Calculated properties

crystal, case, functional, remark, result
pristine (0001) facet of Ti, "ordered monolayer of the thiol C4H10S (R-SH → RS* + ½ H2, R = butyl), 3.85 molecules per nm², 2 per cell", rev-vdW-DF2, "this kind of calculation missed its lab check; r2SCAN+rVV10's magnetism here may be an artefact; such changes were mostly too negative; without spin, though the layer may be magnetic", work-function modification Δϕ due to the coating -1.65 eV
pristine (111) facet of Rh, "ordered monolayer of the amine C8H19N (R-NH2 → RNH2*, R = octyl), 4.6 molecules per nm², 2 per cell", rev-vdW-DF2, this kind of calculation missed its lab check; such changes were mostly too negative, work-function modification Δϕ due to the coating -3.13 eV
bare wurtzite ZnO(10-10), "ordered monolayer of the alcohol C10H5F17O (R-OH → RO* + H*, R = 1H,1H,2H,2H-perfluorodecyl, H* on a surface anion), 2.39 molecules per nm², 2 per cell", rev-vdW-DF2, "this kind of calculation missed its lab check; such changes were mostly too negative; protons moved, so the layer isn't quite the equation's product", Φ_coated − Φ_uncoated (step in E_vac at zero band bending) 0.02 eV
pristine (111) facet of Al, "ordered monolayer of the phosphonic acid C10H6F17O3P (R-PO(OH)2 → RPO3* + H2, R = 1H,1H,2H,2H-perfluorodecyl), 3.63 molecules per nm², 1 per cell", optB88-vdW on rev-vdW-DF2 geometries, this kind of calculation missed its lab check; such changes were mostly too negative; noisy by about 0.05 eV; a thicker slab binds a little more weakly, work-function modification Δϕ due to the coating 1.01 eV
bare Ni(111), "ordered monolayer of the phosphonic acid C8H19O3P (R-PO(OH)2 → RPO3H* + ½ H2, R = octyl), 4.81 molecules per nm², 1 per cell", r2SCAN+rVV10 on rev-vdW-DF2 geometries, this kind of calculation missed its lab check; such changes were mostly too negative, work-function modification Δϕ due to the coating -1.16 eV
uncoated AlN(10-10) substrate, "ordered monolayer of the phosphonic acid C12H24F3O3P (R-PO(OH)2 → RPO3H* + H*, R = 12,12,12-trifluorododecyl, H* on a surface anion), 3.24 molecules per nm², 1 per cell", r2SCAN+rVV10 on rev-vdW-DF2 geometries, "this kind of calculation missed its lab check; such changes were mostly too negative; protons moved, so the layer isn't quite the equation's product", Φ_coated − Φ_uncoated (step in E_vac at zero band bending) 1.63 eV
hydroxylated α-phase Al2O3 (1-102) bearing 4.1/nm² terminal OH and 4.1/nm² bridging OH, "ordered monolayer of the silanetriol C12H28O3Si (O-H* + R-Si(OH)3 → O-Si(OH)2R* + H2O, R = dodecyl), 4.11 molecules per nm², 1 per cell", BEEF-vdW on rev-vdW-DF2 geometries, "this kind of calculation missed its lab check; such changes were mostly too negative; the silanes aren't cross-linked; protons moved, so the layer isn't quite the equation's product", Φ_coated − Φ_uncoated (step in E_vac at zero band bending) 1.08 eV
bare Ir(111), "ordered monolayer of the phosphonic acid C2H7O3P (R-PO(OH)2 → RPO3H* + ½ H2, R = ethyl), 4.49 molecules per nm², 2 per cell", rev-vdW-DF2, this kind of calculation missed its lab check; such changes were mostly too negative, work-function modification Δϕ due to the coating -2.44 eV
"4H-SiC(0001), with one OH on each top Si atom", "ordered monolayer of the aminosilane C16H21NSi (O-H* + R-SiMe2(NMe2) → O-SiMe2R* + HNMe2, R = biphenyl-4-yl), 3.05 molecules per nm², 2 per cell", optB88-vdW on rev-vdW-DF2 geometries, "this kind of calculation missed its lab check; on the hexagonally stacked one of this polytype's two terraces; such changes were mostly too negative; the uncoated slab has two close forms, which differ in work function", Φ_coated − Φ_uncoated (step in E_vac at zero band bending) -0.29 eV
pristine (110) facet of Mo, "ordered monolayer of the sulfonic acid C6H6O3S (R-SO3H → RSO3* + ½ H2, R = phenyl), 3.58 molecules per nm², 1 per cell", BEEF-vdW on rev-vdW-DF2 geometries, this kind of calculation missed its lab check; such changes were mostly too negative, work-function modification Δϕ due to the coating -2.59 eV
clean β-Ga2O3(010) slab, "ordered monolayer of the sulfonic acid C12H26O3S (R-SO3H → RSO3* + H*, R = dodecyl, H* on a surface anion), 2.91 molecules per nm², 2 per cell", rev-vdW-DF2, this kind of calculation missed its lab check; such changes were mostly too negative, Φ_coated − Φ_uncoated (step in E_vac at zero band bending) -0.47 eV
bare Ru(0001), "ordered monolayer of the carboxylic acid C12H25NO2 (R-COOH → RCOO* + ½ H2, R = 11-aminoundecyl), 5.29 molecules per nm², 1 per cell", rev-vdW-DF2, this kind of calculation missed its lab check; such changes were mostly too negative, work-function modification Δϕ due to the coating -2.25 eV
uncoated TiN(100) substrate, "ordered monolayer of the sulfonic acid C18H38O3S (R-SO3H → RSO3* + ½ H2, R = octadecyl), 3.74 molecules per nm², 1 per cell", BEEF-vdW on rev-vdW-DF2 geometries, this kind of calculation missed its lab check; such changes were mostly too negative, work-function modification Δϕ due to the coating 1.20 eV
"bare tetragonal W2N(001), of the β-Mo2N type", "ordered monolayer of the thiol C10H5F17S (R-SH → RS* + ½ H2, R = 1H,1H,2H,2H-perfluorodecyl), 3.64 molecules per nm², 2 per cell", r2SCAN+rVV10 on rev-vdW-DF2 geometries, this kind of calculation missed its lab check; such changes were mostly too negative, work-function modification Δϕ due to the coating 0.27 eV
uncoated NiAl(110) substrate, "ordered monolayer of the thiol C6HF5S (R-SH → RS* + ½ H2, R = pentafluorophenyl), 4.33 molecules per nm², 2 per cell", rev-vdW-DF2, this kind of calculation missed its lab check; such changes were mostly too negative, work-function modification Δϕ due to the coating 0.10 eV
"Si(111), with one OH on each top Si atom", "ordered monolayer of the silanetriol C8H20O3Si (O-H* + R-Si(OH)3 → O-Si(OH)2R* + H2O, R = octyl), 3.91 molecules per nm², 2 per cell", r2SCAN+rVV10 on rev-vdW-DF2 geometries, this kind of calculation missed its lab check; such changes were mostly too negative; the silanes aren't cross-linked, Φ_coated − Φ_uncoated (step in E_vac at zero band bending) 0.61 eV